DFT results

Q: What does PBEsol+DMFT give for Ba2RuNbO6 (space group Fm-3m)?
A: The theoretical VBM–CBM gap is 0.00 eV.

Q: What does DFT-HSE06 give for Th2SnPbS6 (space group Pm) (1/1 superlattice)?
A: The theoretical VBM–CBM gap is 1.71 eV.

Task: estimate the optPBE-vdW result for ZrTaNbMoS8 (space group Cm) (1 + 1 superlattice).
Answer: theoretical VBM–CBM gap 0.00 eV

Q: What does HSE03 give for MgNbFeCo (space group P4/mmm) (2/2 superlattice)?
A: The theoretical VBM–CBM gap is 0.00 eV.